First-principles data

r2SCAN+rVV10 run on CoAl2O4 (Fd-3m), neutral Co-on-Al antisite, 28-atom cell, from the pure elements (remark: doubtful: it includes the strain energy of another functional's geometry) finished: ΔE_f = 5.8 eV
r2SCAN run on HfZr3Ti2N6 (#8) finished: density of electronic states g(E) within roughly 0.4 eV on either side of the Fermi level = 0.377 states/eV per atom
WC run on K2BrI (P4/mmm), (110) surface, 8.9 Å film finished: EA = 1.4 eV
PBE+D3(BJ) run on ordered SnS0.5Se1.5 (#156), Sb_Sn defect (next to 6 Se), on 1 of 8 sublattice sites finished: lattice parameter a = 3.804 angstrom, unit-cell parameter c = 11.88 angstrom, mean dopant–neighbour distance over the 6 closest atoms = 2.760 angstrom, relative change in volume per atom = 0.059 %
PBEsol run on In6Ga4Al2As9N3 (#156) (remark: doubtful: the cell and its end members may not have kept one structure) finished: E_mix (ref. In3Ga2AlAs6 and In3Ga2AlN6, both P3m1) = 211.7 meV per atom
r2SCAN run on ordered MoSe0.25Te1.75 (#6), v_Mo× defect (site 1 of 4), supercell of 24 atoms finished: computed HOMO-LUMO energy gap ΔE_HL = 0.000 eV
PBEsol run on (010) PtPdGe2 surface (#26), 12.3-Å-thick slab finished: mean NN distance = 2.463 angstrom, extent of the slab's atomic coordinates along the surface normal = 10.97 angstrom, closest atom–atom distance = 2.429 angstrom
PBE run on Mn2FeCoPd2Ni10 (#139) (remark: doubtful: it includes the strain energy of another functional's geometry) finished: enthalpy of formation = -0.1 eV per atom
PBEsol run on Al (aluminium), (001) surface plane, 8.0-Å-thick slab (remark: doubtful: it includes the strain energy of another functional's geometry) finished: surface formation energy = 1.1 J m⁻²; vs expt.: Al (Fm-3m): mean surface energy 1.14 J/m² (in ultra high vacuum or helium)
PBE run on SrPbTi2O6 (#25), v_O× defect (site 1 of 4), 30-atom cell, μ_i = μ_i(pure element) finished: ΔE_f = 5.6 eV
rev-vdW-DF2 run on (11-20) GaTaC2 surface (#160), 8.6-Å-thick slab finished: ionization potential = 4.5 eV
BLYP run on (11-20) alpha-zirconium surface, 8.0-Å-thick slab finished: density of electronic states g(E) within roughly 0.4 eV on either side of the Fermi level = 1.509 states/eV per atom
LDA (VWN) run on ordered Ge0.2Si0.8 (#166), Mg_Si defect (site 4 of 4), 12.5% Mg doping finished: computed HOMO-LUMO energy gap ΔE_HL = 0.000 eV
r2SCAN+rVV10 run on (101) CuAu-type NaBi surface, 14.1-Å-thick slab finished: density of electronic states g(E) within roughly 0.2 eV on either side of the Fermi level = 0.336 states/eV per atom
PBEsol run on CdCrSe2 (#160) finished: enthalpy of formation = -0.2 eV per atom
SevenNet-l3i5 (machine-learned potential) run on AuZn (P63/mmc) finished: enthalpy of formation = -0.2 eV per atom; vs expt.: AuZn (Pm-3m): formation enthalpy -46.1 kJ/mol (298 K)
PBE run on Na7W (#200) finished: computed band gap = 0.0 eV
PBEsol run on CuO (copper monoxide) (#131), (101) surface plane, 10.1-Å-thick slab finished: surface formation energy = 0.7 J m⁻²
SCC-DFTB (tight binding) run on Ag (metallic silver), (001) surface plane, 10.1-Å-thick slab finished: density of electronic states g(E) within roughly 0.2 eV on either side of the Fermi level = 0.318 states/eV per atom
PBEsol run on In2NP (#26) finished: volume = 20 Å³/atom
PBE+D3(BJ) run on BiSb3Se3Te3 (#8), As_Se defect (site 2 of 3), on 1 of 9 sublattice sites finished: lattice parameter a = 7.191 angstrom, b lattice parameter = 4.149 angstrom, unit-cell parameter c = 19.49 angstrom, mean dopant–neighbour distance over the 3 closest atoms = 2.788 angstrom, relative change in volume per atom = -1.105 %
rVV10 run on Bi4Se3Te3 (Cm), neutral Te vacancy (site 1 of 3), 30-atom cell, from the pure elements finished: ΔE_f = 1.6 eV
LDA run on (100) ordered Mg0.5Zn0.5F2 surface (#113), 9.5-Å-thick slab finished: EA = 5.1 eV
BLYP+D3(BJ) run on (11-20) BeSnAs2 surface (#160), 4.0-Å-thick slab finished: EA = 4.0 eV